Calculated properties

Crystal	Case	Functional	Remark	O-Si bond distance [Å]	Distance from O to the bonded O atom of the adsorbate [Å]	Hydrogen-bond distance to the H of the donor O–H group [Å]
amorphous SiO2 bearing 4.1 OH groups per square nanometer	surface O atom (bonded to Si, and to O of the adsorbate; accepting an H bond from O; 2.0 Å below the adsorbate-free surface's top heavy atom) beside adsorbed atomic O, coverage = 0.69/nm2	r2SCAN+rVV10	one small patch, and a learned potential made the glass; the surface is metastable, as it has a lower form; a bond of the surface opens	1.68	1.47	1.84